Simulation summary

formula  symmetry  functional  remark  ΔHf [eV per atom]
PbMg2As2O8  R-3  DFT (PBEsol)  -  -1.78
BeHg3Se2Te2  Pmm2  DFT (PBEsol)  -  -0.23
ZrRuCo4  F-43m  BEEF-vdW  doubtful: it includes the strain energy of another functional's geometry  -0.14
P2S2Se  Immm  PET-OMat-S (machine-learned potential)  -  0.14
ordered Mg0.5Hg0.5S  C2/c  SCAN+rVV10  -  -0.93
RuCu11  C2/m  r2SCAN meta-GGA  -  0.08
Cr3Co  Pm-3n  DFT (PBEsol)  -  0.04
Ca2Sb3AsP2  P1  HSE06 hybrid DFT  -  -0.47